Within transition-state theory on HSE06-D3(BJ)//r²SCAN+rVV10, the reaction O-H* + MoO2Cl2 → O-MoO2Cl* + HCl at a full inhibitor layer of 3-hexyne (bound by hexyne + H* → C6H11*; 2.5 per nm²), less one molecule per cell, on a-HfO2 (6.7 OH/nm²) (A = 1.19 nm², P = 10 Pa) (remark: not checked against measurements; from a constrained structure, not a true saddle; one patch of a glass that a learned potential made; with estimated vibrations) is found to have a base-10 logarithm of the per-site net rate in s⁻¹ at 250 °C, assuming no competing reactions of 4.2, a base-10 logarithm of the per-site net rate in s⁻¹ at 400 °C, assuming no competing reactions of 4.2 and a base-10 logarithm of the per-site net rate in s⁻¹ at 550 °C, assuming no competing reactions of 4.1.